First-principles data

| Formula | Case | Functional | Remark | Result |
|---|---|---|---|---|
| CH3C(O)2CHC(CH3)O adsorbate on Ir(100) | - | r2SCAN+rVV10//rev-vdW-DF2 | the same calculation in rev-vdW-DF2 missed its lab check | formation energy relative to CH4(g), H2O(g) and H2(g) 4.48 eV |
| Zr(CH3) adsorbed on the ZrAl3(110) surface, D0₂₃ structure, Al-terminated | - | r2SCAN+rVV10//rev-vdW-DF2 | the same calculation in rev-vdW-DF2 missed its lab check | energy of formation from Zr(s), CH4(g) and H2(g) 0.33 eV |
| CH3CHOH on acac-precovered Mo(110) (2.3 acac/nm²) | 1.75 nm² cell, acac: acetylacetonate | optB88-vdW//rev-vdW-DF2 | the same calculation in rev-vdW-DF2 missed its lab check on clean surfaces; the layer has a lower arrangement that the search missed | formation energy relative to CH4(g), H2O(g) and H2(g) 1.52 eV |
| CH2OH(ads) on Ru(0001) (1.9 CH3C5H4/nm² preadsorbed) | periodic surface cell of 1.59 square nanometres | r2SCAN+rVV10//rev-vdW-DF2 | the same calculation in rev-vdW-DF2 missed its lab check on clean surfaces | formation energy relative to CH4(g), H2O(g) and H2(g) 0.87 eV |
| Ru(CH3C(CH2)CH3)Cl(CO)3 surface species on the Al/Ru-terminated (110) facet of RuAl | - | optB88-vdW//rev-vdW-DF2 | the same calculation in rev-vdW-DF2 missed its lab check; a ligand is bound by another atom than usual | formation energy relative to Ru(s), CH4(g), H2O(g), HCl(g) and H2(g) 3.88 eV |
| vacant N site near the boundary between HfO2 and GaN(0001) | 6.2 Å into the GaN from interface 2, the N face, (000-1), of GaN against HfO2, at a site bonded to 4 Ga, Fermi level at the VBM of GaN, against N2 molecules | HISS | one site in one model; not checked against measurements | formation energy of the defect with charge q = +3 -1.00 eV; formation energy of the defect with charge q = +2 0.09 eV; formation energy of the defect with charge q = +1 1.04 eV; formation energy of the defect with charge q = 0 4.66 eV; formation energy of the defect with charge q = -1 8.26 eV |
| Ti on Si's site near the interface of pseudomorphic Si0.75Ge0.25 on Si(001) | 2.0 Å into the Si from interface 1, at a site bonded to 4 Si, Fermi level at the VBM of Si0.75Ge0.25, against hcp Ti and Si | hybrid DFT (HSE06) | one site in one model; a hybrid's energy for a metal is a doubtful reference; not checked against measurements | formation energy of the defect with charge q = 0 2.11 eV; formation energy of the defect with charge q = -1 2.76 eV |
| cyclo[CH(SiI2)CHCHCHCH] on Sc/Si-terminated (010)-oriented ScSi (axes chosen so that c < a < b) | - | optB88-vdW//rev-vdW-DF2 | the same calculation in rev-vdW-DF2 missed its lab check; some starts fell apart, so it may be short-lived | formation energy referenced to gas-phase HI, SiH4, CH4 and H2 1.36 eV |
| SiHCl2 on tetragonal MoSi2(112), Si-terminated, precovered with C6H6 (1.8 nm⁻²) | periodic surface cell of 1.65 square nanometres | optB88-vdW//rev-vdW-DF2 | the same calculation in rev-vdW-DF2 missed its lab check on clean surfaces | formation energy relative to HCl(g), SiH4(g) and H2(g) -2.66 eV |
| CH2OH adsorbate on Rh(100) | - | RPBE//rev-vdW-DF2 | the same calculation in rev-vdW-DF2 missed its lab check | formation energy relative to CH4(g), H2O(g) and H2(g) 1.62 eV |
| an O vacancy near the interface of Hf0.5Zr0.5O2/SiO2 on Si(001) | 1.7 Å into the amorphous Hf0.5Zr0.5O2 from interface 2, the first interface of SiO2 with Hf0.5Zr0.5O2, at a site bonded to 3 Hf, Fermi level at the VBM of Si, against O2 molecules | HISS | one site in one model; not converged with the cell's size; a lower structure may be missing; not checked against measurements | formation energy of the defect with charge q = +2 4.42 eV |
| an interstitial O2 molecule in amorphous In-Ga-Zn oxide (In:Ga:Zn = 2:1:1) | mean over sites beside voids, Fermi level at the conduction band minimum, against O2 gas | HSE06 (relaxed in HSE06) | a learned potential made the glass; not checked against measurements, and a related check on crystals missed; without dispersion | formation energy at charge -2 -0.01 eV |
| V_Ga near the interface of pseudomorphic Al0.5Ga0.5N on GaN(0001) | GaN/Al0.5Ga0.5N, Ga-polar (0001) GaN at interface 1, 1.0 Å into GaN, 4×N coordination, EF at VBM of GaN, against α-Ga | hybrid DFT (HSE06) | one site in one model; the defect moves or rebonds away from this site; a hybrid's energy for a metal is a doubtful reference; not checked against measurements | formation energy of the defect with charge q = +2 6.29 eV |
| IrCl(CO) adsorbed on Si-terminated IrSi(011) (axes b < a < c) precovered with 2.5 Cl per nm² | 1.57 nm² cell | rev-vdW-DF2 | this method missed its lab check on clean surfaces; an adsorbed state may be short-lived | formation energy relative to Ir(s), CH4(g), H2O(g), HCl(g) and H2(g) 0.49 eV; adsorption energy relative to that on the clean surface (positive = destabilized) 0.06 eV |
| adsorbed SiHCl2 on Me-amd-precovered (3.2 nm⁻²) Co/Si-terminated CoSi(100) | 1.56 nm² cell, Me-amd: N,N'-dimethylacetamidinate | r2SCAN+rVV10//rev-vdW-DF2 | the same calculation in rev-vdW-DF2 missed its lab check on clean surfaces; the layer has a lower arrangement that the search missed; the slab's lower magnetic state isn't used | formation energy relative to HCl(g), SiH4(g) and H2(g) -2.41 eV |
| SiCl adsorbed on Si-terminated Mo3Si(110) precovered with 14.8 Si per nm² | 1.35 nm² cell | RPBE//rev-vdW-DF2 | the same calculation in rev-vdW-DF2 missed its lab check on clean surfaces; the layer has a lower arrangement that the search missed | formation energy relative to SiH4(g), HCl(g) and H2(g) -0.40 eV |
| SiHI2 adsorbed on Si-terminated tetragonal WSi2(112) precovered with 4.0 N(CH3)2 per nm² | 1.24 nm² cell | RPBE//rev-vdW-DF2 | the same calculation in rev-vdW-DF2 missed its lab check on clean surfaces | formation energy relative to HI(g), SiH4(g) and H2(g) 0.21 eV |
| CHCHC on Si/Ti-terminated Ti5Si3(0001) | - | optB88-vdW//rev-vdW-DF2 | the same calculation in rev-vdW-DF2 missed its lab check; the program warned about an electronic state | formation energy relative to CH4(g) and H2(g) 2.07 eV |
| interstitial oxygen near the interface between amorphous Al2O3 and the underlying amorphous In3GaZn2O8 | 1.4 Å into the amorphous Al2O3 from interface 2, bonded to 1 Al + 2 O at charge +2, bonded to 3 Al + 1 In at charge -2, Fermi level at the VBM of amorphous In3GaZn2O8, against O2 molecules | HISS | one site in one model; includes a wider rearrangement of the stack; not checked against measurements | formation energy of the defect with charge q = -2 4.95 eV |
| interstitial oxygen near the interface between HfSiO4 and Si(001) | 0.8 Å into the amorphous HfSiO4 from interface 2, the lower (001) face of Si against HfSiO4, bonded to 2 Hf at charge 0, bonded to 1 Hf + 1 Si at charge -2, Fermi level at the VBM of Si, against O2 molecules | HISS | one site in one model; includes a wider rearrangement of the stack; the defect moves or rebonds away from this site; not checked against measurements | formation energy of the defect with charge q = 0 -2.82 eV |
| a Mo vacancy near the interface of amorphous HfO2 on monolayer MoS2 | 3.0 Å into the monolayer MoS2 from interface 1, at a site bonded to 6 S, Fermi level at the VBM of monolayer MoS2, against bcc Mo | HSE06+D3(BJ) | one site in one model; the carrier is trapped on other atoms nearby; a hybrid's energy for a metal is a doubtful reference; not checked against measurements | formation energy of the defect with charge q = -1 8.85 eV |
| interstitial oxygen near the interface between amorphous HfO2 and the underlying amorphous InGaZnO4 | 6.9 Å into the amorphous InGaZnO4 from interface 2, bonded to 1 In + 1 O + 1 Zn at charge 0, bonded to 1 Ga + 3 Zn at charge -2, Fermi level at the VBM of amorphous InGaZnO4, against O2 molecules | HISS | one site in one model; includes a wider rearrangement of the stack; not checked against measurements | formation energy of the defect with charge q = -1 3.77 eV |
| Al on Ga's site near the interface of amorphous Al2O3 on amorphous InGaZnO4 | 2.2 Å into the amorphous InGaZnO4 from interface 1, at a site bonded to 5 O, Fermi level at the VBM of amorphous InGaZnO4, against fcc Al and α-Ga | DFT (r2SCAN) | one site in one model; not checked against measurements | formation energy of the defect with charge q = 0 -2.89 eV |
| Si-site Zn near the a-SiO2/a-InGaZnO4 interface | 1.0 Å into the amorphous SiO2 from interface 1, at a site bonded to 4 O, Fermi level at the VBM of amorphous InGaZnO4, against hcp Zn and Si | HISS | one site in one model; not converged with the cell's size; a hybrid's energy for a metal is a doubtful reference; not checked against measurements | formation energy of the defect with charge q = 0 9.80 eV; formation energy of the defect with charge q = -2 12.53 eV |